Computed values

zinc-blende silicon carbide, arsenic replacing carbon (As_C), charge +1, no free-carrier scattering, 1e20 defects/cm³ by PBEsol (partly with r2SCAN force constants) + T-matrix and Boltzmann transport (remark: the same calculation in r2SCAN missed its lab check on dopants that give free carriers; the defect's scattering is probably a little low; may not be converged in the phonon mesh) -> κ_lat at 300 K with boundary scattering (L = 20 nm) 28.9 W m⁻¹ K⁻¹, κ_lat at 300 K with boundary scattering (L = 100 nm) 62.1 W m⁻¹ K⁻¹, κ_lat at 300 K with boundary scattering (L = 1000 nm) 102 W m⁻¹ K⁻¹
silicon (Si), yttrium at a substitutional site (Y_Si), charge -1, Y relaxed off the site, no free-carrier scattering, 1e20 defects/cm³ by PBEsol (partly with r2SCAN force constants) + T-matrix and Boltzmann transport (remark: the same calculation in r2SCAN missed its lab check on dopants that give free carriers; from a small supercell, whose images affect the defect strongly; rough, as it relaxed to another structure than r2SCAN's; that move may be an artifact of one k-point; rough, as its distortion may be an artifact of one k-point) -> κ_lat at 300 K with boundary scattering (L = 20 nm) 9.22 W m⁻¹ K⁻¹, κ_lat at 300 K with boundary scattering (L = 100 nm) 14.1 W m⁻¹ K⁻¹, κ_lat at 300 K with boundary scattering (L = 1000 nm) 18.5 W m⁻¹ K⁻¹
gallium nitride (GaN), sodium replacing gallium (Na_Ga), charge -2, no free-carrier scattering, 1e20 defects/cm³ by PBEsol (partly with r2SCAN force constants) + T-matrix and Boltzmann transport (remark: the same calculation in r2SCAN missed its lab check on dopants that give free carriers; the defect's scattering is probably a little low) -> 300 K lattice thermal conductivity k_⊥c 130 W m⁻¹ K⁻¹, lattice contribution to the thermal conductivity in the c direction at 300 K 123 W m⁻¹ K⁻¹
rutile SnO2 (space group P42/mnm), B on Sn's site, charge -1, B relaxed off the site, like an interstitial beside a vacancy, no free-carrier scattering, 1e20 defects/cm³, averaged over directions by r2SCAN + T-matrix and Boltzmann transport (remark: this method missed its lab check on dopants that give free carriers) -> lattice thermal conductivity κ_L at 300 K in the mass-only approximation for defect scattering 39.8 W m⁻¹ K⁻¹
indium phosphide (InP), interstitial fluorine atom (F_i), charge -1, no free-carrier scattering, 1e20 defects/cm³ by HSE06 (partly with r2SCAN force constants) + T-matrix and Boltzmann transport (remark: the same calculation in r2SCAN missed its lab check on dopants that give free carriers; the defect's scattering is probably a little low) -> κ_lat at 300 K with boundary scattering (L = 20 nm) 4.35 W m⁻¹ K⁻¹, κ_lat at 300 K with boundary scattering (L = 100 nm) 10.5 W m⁻¹ K⁻¹, κ_lat at 300 K with boundary scattering (L = 1000 nm) 23.3 W m⁻¹ K⁻¹
magnesium oxide (MgO), selenium replacing oxygen (Se_O), neutral by PBEsol (partly with r2SCAN force constants) + T-matrix and Boltzmann transport (remark: the same calculation in r2SCAN missed its lab check) -> lattice thermal conductivity κ_L (300 K, 1e17 defects/cm³) 54.2 W m⁻¹ K⁻¹, κ_lat(300 K) at a defect concentration of 1×10¹⁸ cm⁻³ 53.8 W m⁻¹ K⁻¹, κ_ph (T = 300 K, n_def = 1 × 10¹⁹ cm⁻³) 50.7 W m⁻¹ K⁻¹, phonon thermal conductivity at 300 K and a defect density of 1 × 10²⁰ cm⁻³ 37.0 W m⁻¹ K⁻¹, lattice part of the thermal conductivity at 300 K with 1 × 10²¹ defects per cm³ 17.4 W m⁻¹ K⁻¹
aluminum arsenide (AlAs), germanium replacing aluminum (Ge_Al), charge +1, no free-carrier scattering, 1e20 defects/cm³ by r2SCAN + T-matrix and Boltzmann transport (remark: this method missed its lab check on dopants that give free carriers; the defect's scattering is probably a little low) -> κ_lat at 300 K with boundary scattering (L = 20 nm) 8.30 W m⁻¹ K⁻¹, κ_lat at 300 K with boundary scattering (L = 100 nm) 20.5 W m⁻¹ K⁻¹, κ_lat at 300 K with boundary scattering (L = 1000 nm) 41.3 W m⁻¹ K⁻¹
alpha-aluminum oxide, indium replacing aluminum (In_Al), neutral, averaged over directions by PBEsol (partly with r2SCAN force constants) + T-matrix and Boltzmann transport (remark: the same calculation in r2SCAN missed its lab check) -> lattice thermal conductivity κ_L (300 K, 1e17 defects/cm³) 36.4 W m⁻¹ K⁻¹, κ_lat(300 K) at a defect concentration of 1×10¹⁸ cm⁻³ 36.2 W m⁻¹ K⁻¹, κ_ph (T = 300 K, n_def = 1 × 10¹⁹ cm⁻³) 34.6 W m⁻¹ K⁻¹, phonon thermal conductivity at 300 K and a defect density of 1 × 10²⁰ cm⁻³ 27.2 W m⁻¹ K⁻¹, lattice part of the thermal conductivity at 300 K with 1 × 10²¹ defects per cm³ 13.8 W m⁻¹ K⁻¹